When CaZn₂Al₂ in No. 139 is calculated with DFT (r2SCAN), the energy of formation is -0.34 eV/atom. When Ca₃Au₄Al₇ in No. 12 is calculated with DFT (r2SCAN), the bulk modulus is 86 GPa. When La₃Mg₃PtAu₂ in No. 189 is calculated with DFT (r2SCAN), the resistivity times mean free path along worst axis is 17.4 ×10⁻¹⁶ Ω m². When Rb₂PaPuSe₄ in No. 10 is calculated with r2SCAN+rVV10, the nearest neighbours (Pa–Se) is 2.90 Å, the nearest neighbours (Pu–Se) is 2.98 Å and the nearest neighbours (Rb–Se) is 3.39 Å. When CaAuIn₃ in No. 11 is calculated with DFT (r2SCAN), the electrons per atom (filled shells, Au 5d) is 9.6, the band centre from the Fermi level (filled shells, Au 5d) is -5.18 eV, the electrons per atom (filled shells, In 5s) is 1.2, the band centre from the Fermi level (filled shells, In 5s) is -5.57 eV, the electrons per atom (filled shells, In 5p) is 2.3 and the band centre from the Fermi level (filled shells, In 5p) is -3.16 eV. When SnSb₄Se₇ in No. 11 is calculated with r2SCAN+rVV10, the mean Bader charge (Sn) is 0.94 e, the mean Bader charge (Sb) is 0.99 e and the mean Bader charge (Se) is -0.70 e. We ran r2SCAN+rVV10 on MgBi₂ in No. 12 and found that its mean Bader charge (Mg) is 1.48 e and its mean Bader charge (Bi) is -0.74 e. We ran DFT (r2SCAN) on Ru₂ZnSi in No. 63 and found that its energy of formation is -0.38 eV/atom. When Ir₅Zn₂GaB₂ in No. 127 is calculated with DFT (r2SCAN), the reflectance (450 nm) is 43 %, the reflectance (550 nm) is 44 %, the reflectance (633 nm) is 48 % and the reflectance (650 nm) is 49 %. When Y₅Au in No. 12 is calculated with DFT (r2SCAN), the resistivity times mean free path along worst axis is 34.9 ×10⁻¹⁶ Ω m² and the spin polarisation of current is -10 %. When LaPtAg in No. 62 is calculated with DFT (r2SCAN), the shear modulus is 29.9 GPa, the Young's modulus is 81.1 GPa, the Poisson ratio is 0.35, the density is 10.8 g/cm³, the hydrostatic bulk modulus is 92.9 GPa and the universal anisotropy index is 0.27. When Ca₄Ag₂Sn in No. 166 is calculated with DFT (r2SCAN), the energy of formation is -0.40 eV/atom. We ran DFT (r2SCAN) on Cs₅Ac₂F₁₂ in No. 12 and found that its volume is 24.7 Å³/atom. When VF4 in Pbam is calculated with r2SCAN+U+rVV10, the mean field temperature is 41 K, the Curie Weiss temperature is 41 K, the magnon bandwidth is 43 meV, the spin wave stiffness is 2.3 meV Å² and the exchange stiffness is 0.02 pJ/m. We ran r2SCAN+rVV10 on CaH4I2O10·4H2O in C2/c and found that its electron density of states mass is 0.86 m_e, its effective density of conduction states at 300 K is 2e+19 per cm³, its distance to the next conduction band is 0.43 eV, its hole mass is 13 m_e, its hole density of states mass is 13 m_e and its effective density of valence states at 300 K is 1.2e+21 per cm³. We ran DFT (r2SCAN) on Ba2Pd6PtSi in C2/m and found that its absorption of a small sphere in water (400 to 700 nm) is 17 μm²/μm³ and its absorption of a small sphere in water (700 to 1350 nm) is 5.2 μm²/μm³. When SrMgPdSn₂ in No. 119 is calculated with DFT (r2SCAN), the energy of formation is -0.60 eV/atom. We ran DFT (r2SCAN) on CaAgAu₂Ga₂ in No. 164 and found that its states at Fermi level with spin-orbit coupling is 0.31 per eV per atom. When Na₂SbBr₅ in No. 5 is calculated with r2SCAN+rVV10, the mean Bader basin volume (Na) is 9.5 Å³, the mean Bader basin volume (Sb) is 21.0 Å³ and the mean Bader basin volume (Br) is 41.2 Å³. When C₁₃H₁₁NO₃S in No. 2 is calculated with r2SCAN+rVV10, the quadrupole coupling size (S) is 9.94 MHz and the highest NQR line (S) is 5.02 MHz. We ran r2SCAN shifted to the HSE06 gap on Y5O4(TeO3)2Br3 in C2/m and found that its refractive index at long wavelengths is 2.01, its electronic permittivity is 4.05, its refractive index at 589 nm is 2.06, its birefringence at long wavelengths is 0.086, its birefringence at 589 nm is 0.096 and its Abbe number is 28. When C14 HoMg₂ is calculated with DFT (r2SCAN), the volume is 25.5 Å³/atom. We ran DFT (r2SCAN) on Sc₆NiRu₂ in No. 69 and found that its resistivity times mean free path along worst axis is 79.6 ×10⁻¹⁶ Ω m² and its spin polarisation of current is 55 %. When Ag₁₂Au₆Al in No. 148 is calculated with DFT (r2SCAN), the states at the Fermi level per eV per atom of its element (Ag 4d) is 0.049, the states at the Fermi level per eV per atom of its element (Au 5d) is 0.084 and the states at the Fermi level per eV per atom of its element (Al 3p) is 0.64.